Computed values

At the r²SCAN level, TiWP2 (space group P-3m1) shows a states at Fermi level with spin-orbit coupling of 0.37 per eV per atom and a cohesive energy with spin-orbit coupling of 5.55 eV/atom.

At the r²SCAN level, Cr2SeS2 (space group Immm) shows a mean Bader basin volume (Cr) of 10.0 Å³, a mean Bader basin volume (Se) of 29.6 Å³ and a mean Bader basin volume (S) of 22.7 Å³.

According to r²SCAN, Mo3Al2Ge4 (space group C2) has a resistivity times mean free path along worst axis of 32.7 ×10⁻¹⁶ Ω m².

According to r²SCAN, Pd7Cu4Zn (space group P-3m1) has a nearest neighbours (Cu–Cu) of 2.48 Å, a nearest neighbours (Pd–Zn) of 2.49 Å and a nearest neighbours (Pd–Cu) of 2.54 Å.

At the r²SCAN level, Cr3Ni3Rh2 (space group Immm) shows a magnetic moment of 0.0 μB/atom.

At the r²SCAN level, hafnium diarsenide (space group P4/nmm) shows an electrons per atom (filled shells, Hf 5d) of 3.0, a band centre from the Fermi level (filled shells, Hf 5d) of -3.29 eV, an electrons per atom (filled shells, As 4s) of 1.6, a band centre from the Fermi level (filled shells, As 4s) of -11.09 eV, an electrons per atom (filled shells, As 4p) of 3.5 and a band centre from the Fermi level (filled shells, As 4p) of -3.50 eV.

According to r2SCAN+U, Ba2UZrO6 (space group C2/m) has a nearest neighbours (Zr–O) of 2.11 Å, a nearest neighbours (U–O) of 2.24 Å and a nearest neighbours (Ba–O) of 2.73 Å.

At the r2SCAN+rVV10 level, RbNaAgAs (space group P21/m) shows a quadrupole coupling size (Na) of 1.81 MHz, a highest NQR line (Na) of 0.907 MHz, a field gradient Vzz (Ag) of -20.7 ×10²¹ V/m², a field gradient's asymmetry (Ag) of 0.36, a field gradient Vzz (As) of -6.13 ×10²¹ V/m² and a field gradient's asymmetry (As) of 0.84.